Calculated properties

## gas-phase reaction TaCl4(OH) → TaCl3(OH) + Cl
PBE0-D3(BJ) results
bond dissociation enthalpy (BDE) at 298 K: 371.4 kJ/mol
entropy of reaction at 298 K and 1 bar: 147 J/(mol K)

## bond-breaking step RuO3* → RuO2* + O* on carbon-precovered ruthenium (0001), 3.9 C nm⁻², surface cell area 1.02 nm²
harmonic transition-state theory on r2SCAN+rVV10//rev-vdW-DF2 results
remark: the same calculation in rev-vdW-DF2 missed its lab check on clean surfaces' barriers; the search may have missed a lower arrangement of the layer; any barrier to entering the layer is left out
log10 of the unblocked reaction probability per gas-surface encounter at 300 °C (no blocking by the layer): 0.0

## amorphous oxide of In and Ga in the atomic ratio 2:1, Ga atom (bonded to 4 O; 2.15 Å from the defect) at an O vacancy holding one H (charge -1; as H on metal; the missing O was bonded to 2 In and 1 Ga; nearest metals In at 1.4 Å, In at 1.9 Å, Ga at 2.2 Å, In at 3.4 Å and In at 3.4 Å)
DFT (r2SCAN) results
remark: not checked against measurements; a learned potential made the glass; metals trap two of the electrons, and in HSE06 such forms are almost never as stable as charge +1; without the cell's charged background, about 0.2 eV higher per unit of positive charge; with the core hole its sign may differ
Ga 1s binding energy shift in the initial-state approximation, relative to the Ga mean in the pristine film: -0.03 eV
change in the atom's initial-state Ga 1s binding energy on introducing the defect: 0.32 eV

## bixbyite In2O3 [Ia-3], Ca on In's site, charge 0, spin 1/2, on the In site with 6 O at a mean 2.18 Å, about C1 symmetry, nucleus: O with 4 In at 2.12 to 2.25 Å, 2.71 Å from the atom with the most spin
r2SCAN on HSE06 geometries results
remark: a lower, rearranged state exists
electric quadrupole interaction constant eQV_zz/h of O-17: -2.52 MHz
atomic spin population (Voronoi partitioning): 0.106 electrons

## bare (0001)-oriented slab of hexagonal La2O3, surface O atom (bonded to H and 3 La; donating an H bond to O; 0.4 Å above the adsorbate-free surface's top heavy atom) beside reacted MeOH (split into CH3O (on La) and H (on La and O)), adsorbed at an areal density of 0.83/nm²
r2SCAN ΔSCF on r2SCAN+rVV10 geometries results
remark: its lab check passed, but had no case like this; the substrate's O line converged slowly; other products may be lower; a little less sure, as it converged slowly
E_B(O 1s) − E_B(substrate O 1s): 2.15 eV
O 1s core-level shift from the substrate line (final-state part only): 1.09 eV

## underdense amorphous InGaZnO4 of density 4.75 g/cm³, Ga atom (bonded to 4 O at 1.83 to 1.86 Å) (the higher in coupling of 2 such), defect-free quenched configuration #8
HSE06 on r2SCAN geometries results
remark: such values missed their lab check; a learned potential made the glass
⁷¹Ga QCC (C_Q): -7.2 MHz

## Si(110), with one H on each top Si atom, after adsorbing 0.8 HF per nm², 1.25 nm² cell
r2SCAN+rVV10 results
remark: a rebuilt layer, which a real surface needn't reach; from a provisional projection
mean ICOHP in the starting surface of the silicon–silicon back bonds that remain intact, surface Si subsequently bonded to 1 added F: -5.58 eV
final-state average ICOHP of the unbroken back bonds to Si of surface Si atoms having 1 added F neighbors: -5.59 eV

## alpha-quartz O2Si [P3221], pair made of Si-site Zr and a H interstitial, charge 0, spin 1/2, about C1 symmetry, nucleus: Zr with 4 O at 1.93 to 2.19 Å, part of the defect and with the most spin
PBEsol on HSE06 geometries results
remark: hardly checked against measurements for such a metal; this charge is never the stable one; much of the isotropic part may be the PAW potential's error; the isotropic part is numerically unsure by about 3 MHz; the orbital term is left out, and may be large; the isotropic part lacks core polarization
a_iso(⁹¹Zr): -329 MHz

## HfCp2Cl2 adsorbed on amorphous HfO2 with 6.7 OH per nm², not dissociated, surface concentration 0.84E14 cm-2
ωB97M-V//r2SCAN+rVV10 results
remark: not checked against measurements; one small patch, and a learned potential made the glass
E_slab+ads − E_slab − E_ads,free: -1.51 eV

## monoclinic O2Zr [P21/c], pair made of O-site C and a H interstitial, charge -1, on the O site with 4 Zr at 2.15 to 2.27 Å, atom: C with 1 H at 1.10 Å, 4 Zr at 2.19 to 2.26 Å and 5 O at 2.67 to 2.80 Å, part of the defect
r2SCAN ΔSCF results
remark: such values missed their lab check
initial-state contribution to the C 1s core-level shift relative to interstitial C in charge state +4: -9.59 eV

## the reaction CH3CH(CH3)NC(CH3)NC(CH2)CH3* → CH3CH(CH2)NC(CH3)NC(CH2)CH3* + H* on Cu(111)
rev-vdW-DF2 results
remark: this method missed its lab check
activation energy from the adsorbed reactant: 1.34 eV

## the aqueous cleavage of the Si-N bond of Si(OH)3-NH2 (a cluster model of silicon nitride) by water (helped by F⁻), 3 further explicit waters, etchant at 1 mol/L, associative path
LC-ωPBE-D3(BJ)/SMD//B3LYP-D4 results
remark: this method missed its lab check; the change with temperature is unreliable; a lower path may exist; ωB97M-V's Si-N barriers are far below those from measured etch rates
log10 k (Eyring, per bond, k in s⁻¹, 80 °C, 1 M etchant): 2.0

## SiI2CH3* → CH3* + SiI2* reaction on silicon-terminated PtSi(011) (axes b < a < c)
rev-vdW-DF2 results
d_TS(C-Si), breaking bond: 2.19 Å
ν_imag of the transition state (magnitude, slab frozen): 237 cm-1
Bader charge on the adsorbate in the transition state (net): -0.09 e
ZPVE correction to the forward barrier height: -0.06 eV

## gaseous SnI4, name: tin tetraiodide
CCSD(T)//ωB97X-D3(BJ) results
remark: not checked against measurements; probably a little low, as the bonds to iodine come out too short
vertical electron affinity: 1.71 eV
vertical photodetachment energy of the anion: 2.85 eV

## gas-phase reaction HfCl(OMe)3 → Hf(OMe)3 + Cl
PBE0-D3(BJ) results
r(Hf-Cl), leaving ligand, reactant geometry: 2.370 Å
Wiberg-Mayer bond order to the leaving group (total): 0.88
compliance-based force constant of the bond that breaks: 212 N/m
q_Bader(leaving ligand) in the reactant: -0.70 e
unrelaxed electronic dissociation energy: 539 kJ/mol

## hydrogenated amorphous silicon nitride (a-SiN:H, 20 at.% H, Si44N62H26 supercell), one Ar atom, most stable location in one simulation box, center-to-nearest-atom distance in undisturbed glass: 2.05 Å, shortest contact: Ar···H 2.28 Å
r2SCAN on r2SCAN+rVV10 geometries results
remark: not checked against measurements; the glass is a bond-switching model
solution energy (relative to the free gas, negative if bound): 0.67 eV

## clean tungsten (110) surface, Hf(NO3)4 adsorbed on a full inhibitor layer of (dimethylamino)trimethylsilane (bound by SiMe3(NMe2) → SiC5H14N* + ½ H2; 2.0 per nm²), 1.48 nm² supercell
r2SCAN+rVV10 results
remark: the adsorbed precursor is ionized, so this holds only at about one per cell
minimum O(molecule)–H(inhibitor) distance: 2.25 Å
height of the precursor's Hf relative to the undisturbed layer's topmost non-H atom: 2.1 Å
net QTAIM (Bader) charge of the adsorbed species: -0.66 e

## gas-phase reaction TiF(OH)3 → Ti(OH)3 + F
a collision-limit estimate on ωB97M-V//PBE0-D3(BJ) results
remark: not checked against measurements
log10(k∞,max/s⁻¹) at 200 °C: -43.3
log10(k∞,max/s⁻¹) at 300 °C: -32.7
log10(k∞,max/s⁻¹) at 400 °C: -25.3

## Al2Au [Fm-3m], F interstitial, p(HF) = p(H2) = 1 bar, assuming no compound formation
DFT (r2SCAN) results
remark: not checked against measurements
base-10 logarithm of the solid solubility of fluorine at 100 °C in atoms per matrix atom: -14.2
base-10 logarithm of the solid solubility of fluorine at 400 °C in atoms per matrix atom: -9.4
base-10 logarithm of the solid solubility of fluorine at 800 °C in atoms per matrix atom: -7.0

## CCN on Al-terminated Al3Ti(110)
rev-vdW-DF2 results
remark: this method missed its lab check
formation energy w.r.t. CH4(g) + NH3(g) + H2(g): 2.89 eV

## alpha-Ga2O3, Ga-site Sb, defect charge of +2
DFT (PBEsol) results
Sb–O distance to the 3 nearest O neighbors: 1.96 Å
force constant k of the Sb–O stretch (3 nearest O atoms): 13.7 eV/Å²
distance from Sb to each of its 4th through 6th closest O neighbors: 2.03 Å
radial spring constant between antimony and the 4th to 6th closest oxygen atoms: 8.8 eV/Å²

## periclase (MgO), Mg-site B
hybrid DFT (HSE06) results
nearest-neighbour B–O distance, charge state +1: 1.41 Å
off-center distance of the B dopant, charge state +1: 0.91 Å
nearest-neighbour B–O distance, charge state 0: 1.54 Å
off-center distance of the B dopant, charge state 0: 0.69 Å
nearest-neighbour B–O distance, charge state -1: 1.36 Å
off-center distance of the B dopant, charge state -1: 0.64 Å

## Si-Si bond cleavage in SiHF2-SiH3 (a cluster model of silicon) by F⁻ in aqueous solution, 3 additional explicit water molecules, 1 M etchant, associative pathway, not the lowest path found
PBE0-D3(BJ)/SMD//B3LYP-D4 results
remark: this method missed its lab check
Gibbs free energy of activation ΔG‡ at 25 °C for the greatest climb from the reactants or any previously reached minimum: 77.9 kJ/mol

## AlN [P63mc], cleavage through a sheet of Sc on Al sites in the (10-10) plane, wurtzite structure, 1.62 Sc per nm² or 1 per 4 primitive cells of the plane, neutral cell, cut between atomic planes 1.79 Å apart, with Al and N outermost on both sides, with Sc on the relaxed surface after cleaving
DFT (r2SCAN) results
remark: may depend on the slab's thickness; may be a surface state
vacuum-referenced binding energy of the highest occupied state of the Sc-bearing face: 4.91 eV

## AlCu [C2/m], Al randomly substituted for Cu, 12% of Cu sites, equivalent to 6.0 per 100 total lattice sites, no thermal vibrations, isotropic average
r2SCAN + Kubo-Greenwood on PBEsol geometries results
remark: not checked against measurements; the extrapolation to zero broadening is over 20% unsure
ρ_0: 16.5 μΩ·cm
residual electrical resistivity normalized by defect concentration: 2.8 μΩ cm per % of sites

## gas-phase protolysis Si(CH3)3(N(CH3)2) + HI → SiI(CH3)2(N(CH3)2) + CH4
ωB97X-D3(BJ) results
internuclear separation of the reacting Si–C bond in the first reactant: 1.87 Å
Mayer bond index for the Si-C bond that reacts in the first reactant: 1.13
Si partial charge in the first reactant (Hirshfeld scheme): 0.41 e
internuclear distance of the reacting H–I bond in the second reactant: 1.61 Å
second-reactant Mayer bond order for the H–I bond that undergoes reaction: 0.99

## the gas-phase dissociation SiF2(NH2)2 → SiF2(NH2) + NH2
ωB97M-V//ωB97X-D3(BJ) results
remark: not checked against measurements
bond cleavage energy at 0 K: 5.10 eV

## gas-phase reaction TiCl3(StBu) → TiCl3 + StBu
r2SCAN-D4//PBE0-D3(BJ) results
remark: not checked against measurements
bond dissociation enthalpy (BDE) at 298 K: 288.2 kJ/mol

## Si dangling bond (backed by three O) with P in place of the Si near the interface of SiO2 on Si0.75Ge0.25(110) strained to Si, d_int = 4.3 Å (in a-SiO2, from interface #2)
DFT (r2SCAN) results
remark: one site in one model; shallow levels aren't counted
equilibrium defect charge state across the full band gap of Si0.75Ge0.25: 0.00 e

## NTi [Fm-3m], Ta_i diffusion
DFT (r2SCAN) results
remark: not checked against measurements; a lower path may be missing
3D migration barrier: 2.45 eV
highest saddle-point energy along the Ta diffusion path relative to bulk Ta: 12.91 eV

## H2* dissociation to 2 H* on CH2CHCH2/Rh(111) at a coverage of 3.0 CH2CHCH2/nm², surface cell area 1.01 nm²
harmonic transition-state theory on optB88-vdW//rev-vdW-DF2 results
remark: the same calculation in rev-vdW-DF2 missed its lab check on clean surfaces' barriers; an adsorbed state may be short-lived; it may split as it lands
log10 of the rate constant of the forward reaction in s⁻¹ at 200 °C: 12.8
log10 of the rate constant of the forward reaction in s⁻¹ at 300 °C: 12.8
log10 of the rate constant of the forward reaction in s⁻¹ at 400 °C: 12.8

## AlNi [Pm-3m], unsupported (100) film with a thickness of 1.29 nm, made, 9 atomic layers thick, Al-terminated top and bottom, top side covered with 6.1 ordered O adatoms per nm², current in the [011] direction at 300 K
PBEsol on rescaled r2SCAN geometries results
remark: not checked against measurements
ballistic conductance per unit width G/W: 13.9 G₀/nm
ballistic Landauer conductance per cross-sectional area G/A: 0.838 ×10¹⁵ S/m²
specific ballistic conductance (G/A) divided by its bulk value: 0.812
conductivity normalised by its bulk value at the same constant τ: 0.636
ballistic conductance ratio G/G_clean (same crystallographic direction): 0.863